Simulation summary

formula	space group	theory	E_form [eV atom⁻¹]
IrCu	C2/m	GGA-PBEsol	0.17